Calculated properties

crystal, symmetry, system, method, remark, result
gas-phase dissociative electron attachment e⁻ + AlHMeCl → AlMeCl + H⁻, -, -, B2GP-PLYP-D3(BJ)//ωB97X-D3(BJ), not checked against measurements, thermochemical threshold at 0 K 2.98 eV
clean Cu(111) vs. amorphous HfO₂ with 6.7 OH/nm², -, "initial uptake of MoO2Cl2 after the inhibitor (dimethylamino)trimethylsilane (100 Pa; a full layer wherever it stays), precursor at 10 Pa", transition-state theory on r2SCAN+rVV10 (no better than guessing on published processes), "this method missed its lab check on sticking probabilities; first steps on ideal surfaces, not a film's selectivity; one patch of a glass that a learned potential made; this approach missed its lab check on selectivity", log10 uptake rate on Cu(111) minus log10 uptake rate on HfO₂ at 250 °C 1.9
fcc Cu Σ9[11̄0](111)/(1̄1̄5) ATGB, -, -, DFT (r2SCAN), a lower structure may exist, smallest distance between two Cu atoms 2.40 angstrom
amorphous indium gallium zinc oxide with an atomic ratio of In:Ga:Zn = 1:3:2, -, "O atom (neighbours Ga at 1.86 Å (which has 4 O), Ga at 1.88 Å (4 O), Ga at 1.89 Å (4 O)), defect-free, quenched sample 4, 1 eV broadening, energy scale calibrated to ZnO's measured peak", LAK with a full core hole on r2SCAN geometries, such values missed their lab check; a learned potential made the glass, X-ray absorption onset E_onset at the O K edge (0.25 Mb criterion) 533.26 eV; O K-edge XAS centroid (528–548 eV) 538.71 eV; O K-edge XANES peak energy (peak 1 of 2) 535.3 eV; O K-edge NEXAFS peak energy (2nd peak out of 2) 537.7 eV
RuH₂(PF₃)(ads) → RuH₂(ads) + PF₃(ads) on RuAl(100) with Al termination, -, -, r2SCAN+rVV10//rev-vdW-DF2, the same calculation in rev-vdW-DF2 missed its lab check, E_a from the adsorbed reactant 1.94 eV
amorphous Ga-Zn-O with Ga:Zn = 1:1, -, "Ga atom (with a share of the trapped electrons; neighbours O at 1.80, 1.88 and 1.90 Å; nearest metal Zn at 2.56 Å; 1.65 Å from the defect) at an O vacancy (charge 0; the missing O was bonded to 1 Ga and 3 Zn; nearest metals Zn at 1.5 Å, Ga at 1.7 Å, Zn at 1.8 Å, Zn at 2.5 Å and Ga at 3.3 Å)", DFT (r2SCAN), a learned potential made the glass, change in s-orbital occupation in the atomic sphere relative to the same atom in the defect-free structure 0.05
"SiHMe3 adsorbed on bare NiSi(010), in the setting Pnma, whose b is the shortest axis", -, "coverage 0.89 per nm², intact", r2SCAN+rVV10, "not checked against measurements; the thin slab distorts; the surface is metastable, as it has a lower form", binding energy to the surface (negative if bound) -0.89 eV
isolated neutral C–Cd diatomic system, -, "lowest electronic state found, the interaction energy over the bare nuclei's repulsion", scalar-relativistic r2SCAN, not checked against measurements, ratio of the interatomic potential to the unscreened nuclear Coulomb repulsion at 1 Å 0.0108; ratio of the interatomic potential to the unscreened nuclear Coulomb repulsion at 1.1 Å 0.00759; ratio of the interatomic potential to the unscreened nuclear Coulomb repulsion at 1.2 Å 0.00527; ratio of the interatomic potential to the unscreened nuclear Coulomb repulsion at 1.3 Å 0.00355; ratio of the interatomic potential to the unscreened nuclear Coulomb repulsion at 1.4 Å 0.00228; ratio of the interatomic potential to the unscreened nuclear Coulomb repulsion at 1.5 Å 0.00135
organosilicate glass (SiCOH) with CH3/Si = 2/3 (Si₂₇C₁₈O₄₅H₅₄ model), -, "reaction Si-O + H2 → Si-H + H-O of one molecule with one Si-O bond, at the bond with the lowest transition state found", r2SCAN on r2SCAN+rVV10 geometries, "barely checked against measurements; the glass is a bond-switching model; probably about 0.2 eV too low, to judge by coupled cluster on molecules", transition-state energy above the molecule's lowest state beside the bond 2.37 eV
W-doped Σ19 (116)[11̄0] symmetric tilt grain boundary in bcc Mo, -, "most stable site, one solute atom per 0.61 nm²", DFT (r2SCAN), -, minimum W-Mo distance from the solute 2.68 angstrom; Q_Bader(W solute) -0.12 e; site volume of the W solute from Voronoi tessellation 15.5 Å³
amorphous Ta2O5 with 4.7 OH per nm², -, "reaction O-H* + Hf(NMe2)4 → O-Hf(NMe2)3* + HNMe2 (Hf(NMe2)4 = tetrakis(dimethylamido)hafnium) at a full inhibitor layer of butylphosphonic acid (bound by BuPO3H2 + OH* → PC4H10O3* + H2O; 4.7 per nm²), less one molecule per cell,, 1.27 nm² cell", rev-vdW-DF2//r2SCAN+rVV10, "not checked against measurements; a lower path may exist; from a constrained structure, not a true saddle; one patch of a glass that a learned potential made; the reference layer relaxed to a lower form; the slab has a lower form", "apparent activation energy relative to the separated reactants 4.56 eV; E_TS − E_IS, with the adsorbed state as initial state (IS) 5.28 eV"
1/2[1 1̄ 1](1 2 1) antiphase boundary in CsCl-type NiAl, -, -, DFT (r2SCAN), -, interfacial excess volume per unit area 0.15 angstrom; smallest distance between two Al atoms 2.65 angstrom; minimum Al–Ni separation 2.42 angstrom; smallest distance between two Ni atoms 2.55 angstrom
4H-SiC, P63mc, "Zn on C's site, 4H polytype, hexagonal (h) C site, neutral, 2 unpaired electrons", hybrid DFT (HSE06), "its small supercell probably lowers the symmetry; from a small supercell, whose images affect the defect strongly", distance between Zn and its nearest Si neighbour 2.12 angstrom; Zn–Si stretching force constant for the nearest Si atom 15.8 eV/Å²; interatomic distance r between Zn and its 2nd–4th closest Si atoms 2.17 angstrom; Zn–Si stretching force constant for the 2nd to 4th nearest Si atoms 11.7 eV/Å²
gas-phase reaction C6H5NH2 + cyclo[OSiH2OSiH2OSiH2OSiH2] → C6H5NHSiH2OSiH2OSiH2OSiH2OH, -, second reactant: a molecular model of a siloxane ring of four Si; surface modeled: silica, r2SCAN-D4//ωB97X-D3(BJ), not checked against measurements, H(products) − H(reactants) at 298 K 21.3 kJ/mol
GaAs, No. 186, "shear displacement of 1/3[1̄21̄0] across the (101̄0) slip plane, between atomic planes 1.15 Å apart, between its closer planes", PBEsol on r2SCAN geometries, not checked against measurements, unstable SFE with both in-plane and out-of-plane relaxation 1605 mJ/m²
2H-WS₂, -, La_W, DD-RSH-CAM, -, "shortest La–S bond length, q = -3 2.67 angstrom; displacement of La from the lattice site in charge state -3 0.01 angstrom"
gaseous HfCl(OMe)3, -, name: chlorotrimethoxohafnium, ωB97M-V without VV10//ωB97X-D3(BJ), -, dipole moment 3.49 D
NH₂NH on the (110) surface of tungsten, -, -, optB88-vdW//rev-vdW-DF2, the same calculation in rev-vdW-DF2 missed its lab check, formation energy w.r.t. NH₃(g) + H₂(g) -0.54 eV
surface reaction SiH₃SiHSiH₃(a) → SiH₃SiH(a) + SiH₃(a) over Si-terminated IrSi(011) (axes b < a < c), -, -, harmonic transition-state theory on r2SCAN+rVV10//rev-vdW-DF2, the same calculation in rev-vdW-DF2 missed its lab check on barriers; an adsorbate has partly split, log10 of the rate constant of the forward reaction in s⁻¹ at 200 °C 8.9; log10 of the rate constant of the forward reaction in s⁻¹ at 300 °C 9.5; log10 of the rate constant of the forward reaction in s⁻¹ at 400 °C 9.9
a shorted capacitor of wurtzite AlN (0001) between Pt(111) electrodes, -, "16 cation planes thick, fcc Pt strained to fit the film, abrupt single-domain model", r2SCAN+rVV10, the same calculation in HSE06 missed its lab check; an electrode reconstructed, φ_Bn at the interface where P points from the electrode into the film 3.49 eV; electron SBH at the interface on the head side of the polarization vector 3.48 eV; p-type SBH (polarization away from the interface) 1.44 eV; p-type Schottky barrier with polarisation pointing towards the interface 1.45 eV
bixbyite In₂O₃, -, "Fᵢ-Fᵢ complex, charge -1, spin 1/2, about C1 symmetry, nucleus: O with 4 In at 2.13 to 2.20 Å, 2.67 Å from the atom with the most spin", r2SCAN on HSE06 geometries, -, nuclear quadrupole coupling constant of ¹⁷O 0.91 MHz; local spin population from Voronoi analysis 0.066 electrons
monoclinic HfO2, P21/c, "Ru on Hf's site, in its lowest form at each charge", DFT (r2SCAN), the supercell may bias an open shell's anisotropy; not checked against measurements, "∂E^f/∂ε_biax, (001) plane, tensile ε > 0, q = -1, E_F = VBM 16 meV/%; slope of defect formation energy vs. tensile strain, uniaxial stress along [100], charge -1, Fermi level at the valence band edge -52 meV/%"
regular Al-O bond near the interface of Al2O3 on Al0.25Ga0.75N(0001), -, "1.6 Å into the amorphous Al2O3 from interface 1, the Ga face, (0001), of Al0.25Ga0.75N against Al2O3, total charge 0, reaction: among the atoms of Al-O + HF, a step that breaks O-Al, Al-F, O-H and Al-F and forms O-H, O-Al, Al-F and Al-F", r2SCAN+rVV10 + transition-state theory with a kT/h prefactor, one path at one site in one model; a more direct path may be much lower; not checked against measurements, "order of magnitude, log10(k/s⁻¹), of the forward rate with zero-point vibrational energy correction at 125 °C -18.0; order of magnitude, log10(k/s⁻¹), of the forward rate with zero-point vibrational energy correction at 400 °C -5.1; log10 of the backward rate constant in s⁻¹, including ZPE correction, at 125 °C 9.7; log10 of the backward rate constant in s⁻¹, including ZPE correction, at 400 °C 11.3"
Si(100)-(2×1):H with H–Si–Si–H dimers, -, "surface Si atom (bonded to 3 Si, and to Co of the adsorbate; 0.2 Å below the adsorbate-free surface's top heavy atom; one of 2 alike) beside the adsorbed product of the step Si-H* + CoCp2 → Si-Co(C5H5)* + CpH, coverage 0.85 per nm²", PBEsol ΔSCF on r2SCAN+rVV10 geometries, "its lab check passed, but had no case like this; the product may have lower forms", Si 2p3/2 XPS binding energy referred to the vacuum level of the surface before adsorption and calibrated to a single measured peak 103.82 eV; Si 2p3/2 BE shift from the substrate signal -0.17 eV